Task: estimate the optB88-vdW//rev-vdW-DF2 result for H₂O adsorbed on a (211) rhodium surface already carrying 1.7 acetylacetonate groups per square nanometer (1.78 nm² cell, acac: acetylacetonate) (remark: the same calculation in rev-vdW-DF2 missed its lab check on clean surfaces; the clean surface's cell may differ in width).
Answer: change in adsorption energy from the clean surface (positive if weaker) -0.23 eV

Task: estimate the rev-vdW-DF2 result for adsorbed HI on Ru(0001) with preadsorbed Cl at 6.9 atoms/nm² (1.02 nm² cell) (remark: this method missed its lab check on clean surfaces; an adsorbed state may be short-lived).
Answer: change in adsorption energy from the clean surface (positive if weaker) 0.48 eV

Q: What does optB88-vdW//rev-vdW-DF2 give for CH₃ on (CH₃)₃CN/Mo(110) at a precoverage of 2.9 (CH₃)₃CN/nm² (1.75 nm² cell) (remark: the same calculation in rev-vdW-DF2 missed its lab check on clean surfaces; the clean surface's cell may differ in width)?
A: The change in adsorption energy from the clean surface (positive if weaker) is 0.10 eV.

Task: estimate the rev-vdW-DF2 result for SiH₂CH₃ adsorbed on Co/Si-terminated CoSi(100) precovered with 1.9 (EtCp) per nm² (1.56 nm² cell) (remark: this method missed its lab check on clean surfaces; the clean surface's cell may differ in width).
Answer: change in adsorption energy from the clean surface (positive if weaker) 0.00 eV

Q: What does RPBE//rev-vdW-DF2 give for SiHI₂/Si-terminated Mo₃Si(110) with an O precoverage of 5.9 nm⁻² (1.35 nm² cell) (remark: the same calculation in rev-vdW-DF2 missed its lab check on clean surfaces; the layer rearranges into a higher form than its reference, and a lower one may exist; an adsorbed state may be short-lived)?
A: The change in adsorption energy from the clean surface (positive if weaker) is 0.42 eV.

Q: What does r2SCAN+rVV10//rev-vdW-DF2 give for Ir(EtCp)(cod) adsorbed on Ir(211) precovered with 7.7 NH per nm² (1.82 nm² cell, cod: 1,5-cyclooctadiene) (remark: the same calculation in rev-vdW-DF2 missed its lab check on clean surfaces; an adsorbed state may be short-lived; an adsorbate's ring lies on the surface, and has nearly left its metal; it binds differently on the clean surface)?
A: The change in adsorption energy from the clean surface (positive if weaker) is 3.80 eV.